Computed values

Crystal, Case, Functional, Spin population summed over all C atoms [electrons], Spin population summed over all Hf atoms [electrons], Spin population summed over all Mg atoms [electrons], Spin population summed over all O atoms [electrons]
baddeleyite-type HfO₂, "Mg–C defect pair (Mg(Hf)–C(O)), charge +1, spin 1/2, on the O site with 3 Hf at a mean 2.08 Å, about C1 symmetry", HSE, 0.60, 0.06, 0.05, 0.29